DFT results

- chromium oxide Cr$_2$O$_3$ in Immm, #71, (010) facet, 5.8 Å thick film: PBEsol+DMFT (remark: not the ground state) largest long-lived d-shell local moment in the paramagnetic state 2.892 μ_B, largest instantaneous d-shell moment m$_{inst}$ 3.036 μ_B
- copper zirconium iodide CuZrI$_6$ in C2, #5, neutral missing zirconium atom (VZr), 32-atom supercell: PBEsol+DMFT largest long-lived d-shell local moment in the paramagnetic state 0.019 μ_B, largest instantaneous d-shell moment m$_{inst}$ 0.211 μ_B
- calcium copper platinum oxide CaCuPtO$_4$ in Imma, #74, silver substituting for copper (AgCu), 1 out of 4: PBEsol+DMFT largest long-lived d-shell local moment in the paramagnetic state 0.964 μ_B, largest instantaneous d-shell moment m$_{inst}$ 0.989 μ_B
- Fe$_4$NiPt$_3$ intermetallic in I4/mmm, #139: PBEsol+DMFT largest long-lived d-shell local moment in the paramagnetic state 2.463 μ_B, largest instantaneous d-shell moment m$_{inst}$ 2.736 μ_B
- Ta$_5$Mo intermetallic in Cmmm, #65, (010) facet, 6.9 Å thick film: PBEsol+DMFT largest long-lived d-shell local moment in the paramagnetic state 0.116 μ_B, largest instantaneous d-shell moment m$_{inst}$ 1.713 μ_B, quasiparticle mass renormalization 1.017
- Ru$_2$Co$_2$NiRh intermetallic in Pmm2, #25: PBEsol+DMFT largest long-lived d-shell local moment in the paramagnetic state 0.820 μ_B, largest instantaneous d-shell moment m$_{inst}$ 1.649 μ_B, quasiparticle mass renormalization 1.856
- MgFeRhPt in F-43m, (110) surface, 4.3 Å film: PBEsol+DMFT largest long-lived d-shell local moment in the paramagnetic state 2.896 μ_B, largest instantaneous d-shell moment m$_{inst}$ 3.036 μ_B
- Fe3Ge in Fm-3m, Sb substituting for Fe (next to 8 Fe), 1 in 24: PBEsol+DMFT largest long-lived d-shell local moment in the paramagnetic state 2.456 μ_B, largest instantaneous d-shell moment m$_{inst}$ 2.684 μ_B